| formula | symmetry | method | remark | energy of formation [eV per atom] |
|---|---|---|---|---|
| Al₄AgNiIr₂ | #65 | MACE-MPA-0 (machine-learned potential) | - | -0.6 |
| Zn₃Cd₂MgS₆ | #156 | DFT (PBEsol) | - | -0.8 |
| BaZnBiBr | R-3m | optB88-vdW | - | -1.2 |
| BiLaNa₂Se₂S₂ | #10 | DFT (PBEsol) | - | -1.3 |
| Al₆As₅Sb | #115 | DFT (r2SCAN) | - | -0.5 |
| AuVTi₂ | #131 | PET-MAD-S 1.6 (machine-learned potential) | - | -0.3 |
| PtRu₂Nb | #123 | DFT (PBEsol) | - | -0.4 |
| SrMg4InPd2 | Immm | SevenNet-0 (machine-learned potential) | - | -0.5 |
| BiSO₃F | #11 | DFT (r2SCAN) | - | -1.6 |
| Cu7Ge | Fm-3m | MS2 | - | 0.0 |
| WNbO4 | Imm2 | hybrid DFT (HSE06) | doubtful: it includes the strain energy of another functional's geometry | -2.0 |
| Al₄NPAs₂ | #6 | DFT (PBEsol) | - | -0.5 |